First-principles data

Formula & System & Method & Remark & Result \\
\hline
a free-standing (101) film of 6 cation layers cut from polar orthorhombic (Pca21) Hf0.5Zr0.5O2 & polar axis c, Hf and Zr in alternate planes, with 3 H2O taken up on each face and 1 × (H⁺ taken off on the positive face and H⁺ added on the negative face) per 37 Å² cell & r2SCAN+rVV10 & not checked against measurements & mean bond distance from O to its 3 nearest-neighbor cations at the surface the polarization points toward 2.09 Å; mean Bader charge of 3-coordinate oxygen at the positively polarised face -1.32 e; avg. OH–cation bond length (OH bound to 1 cation, positive polar face) 2.00 Å; average net Bader charge of 1-fold cation-coordinated OH at the positive polar surface -0.67 e; mean bond distance to the cations for 2-coordinate OH on the positively polarised face 2.20 Å; average Bader charge qB of OH bridging 2 cations on the positively polarised face -0.69 e \\
M-phase (P21/c) ZrO2 (-111) film with 6 layers of metal ions and vacuum on both sides & surface loading of 2 H2O for every 44 Å² of each face & r2SCAN+rVV10 & not checked against measurements & average bond length d_avg of surface O coordinated to 3 metal atoms 2.14 Å; average Bader charge on surface O atoms bonded to 3 cations -1.32 e; average bond length d_avg of surface O coordinated to 4 metal atoms 2.19 Å; average Bader charge on surface O atoms bonded to 4 cations -1.36 e; average bond length of surface OH bonded to 1 metal atom 2.10 Å; mean Bader charge qB of surface OH ligands bound to 1 metal centre -0.69 e \\
a free-standing (100) film of 8 cation layers cut from tetragonal (P42/nmc) HfO2 & indexed on a 3.6 × 3.6 × 5.2 Å cell, in-plane lattice relaxed, with areas as cut, bare & r2SCAN+rVV10 & not checked against measurements; the film left that phase as it relaxed, and what it became depends on the search & average bond length d_avg of surface O coordinated to 3 metal atoms 2.12 Å; average Bader charge on surface O atoms bonded to 3 cations -1.31 e \\